| Compound | Symmetry | Case | Method | Remark | Total spin magnetic moment of the cell [Bohr magnetons] | Largest atomic spin magnetic moment [Bohr magnetons] |
|---|---|---|---|---|---|---|
| LiAlH4 | P-43m | Co substituting for Al, 1 in 8 | DFT (PBEsol) | - | 2 | 1.359 |
| cubic cesium aluminate | Fd-3m, no. 227 | point defect Hg_Al, sublattice concentration 1/8 | LAK | - | 1 | 0.207 |
| ilmenite-type MnNiO3 | - | point defect v_O (q = 0), 40-atom host supercell | r2SCAN+rVV10 | - | 10 | 3.408 |
| trigonal WMo3S4Te4 | P3m1, no. 156 | point defect P_S (site 3 of 4), sublattice concentration 1/16 | DFT-LDA | doubtful | 0.130 | 0.027 |
| rhombohedral Zn3S2Se | R3, no. 146 | point defect Ga_Zn (site 2 of 4), sublattice concentration 1/12 | DFT (PBEsol) | doubtful | 0.333 | 0.092 |
| trigonal PtSSe | P3m1, no. 156 | point defect Bi_Pt (next to 6 Se), sublattice concentration 1/8 | hybrid DFT (HSE06) | doubtful | 0.500 | 0.044 |
| hexagonal In2GaAlO6 | P-6m2, no. 187 | point defect v_In (q = 0), 30-atom host supercell | DFT (PBEsol) | - | 3 | 0.299 |
| rhombohedral Rb2CaSnCl6 | R3, no. 146 | point defect Ba_Rb (site 1 of 2), sublattice concentration 1/6 | DFT (PBEsol) | - | 1 | 0.241 |
| trigonal Mo4S3Se4Te | P3m1, no. 156 | point defect v_Mo (q = 0) (site 2 of 4), 48-atom host supercell | r2SCAN+rVV10 | doubtful: the moment doesn't fit the electron count, so bands are partly filled on this k-mesh | 1.331 | 0.218 |
| 4H-zinc(II) sulfide | P6_3mc, no. 186 | point defect v_Zn (q = 0) (site 2 of 2), biaxial ε_∥ = +1.6% on (0001), 32 atoms/cell | DFT (PBEsol) | doubtful: the moment doesn't fit the electron count, so bands are partly filled on this k-mesh | 0.557 | 0.089 |
| 1T-tin(IV) selenide | P-3m1, no. 164 | point defect Ga_Sn, sublattice concentration 1/9 | r2SCAN+D3(BJ) | doubtful: the moment doesn't fit the electron count, so bands are partly filled on this k-mesh | 0.744 | 0.081 |
| tetragonal Pb3ZrTi2O9 | P4mm, no. 99 | point defect F_O (site 6 of 6), sublattice concentration 1/18 | HSEsol | doubtful | 0.243 | 0.147 |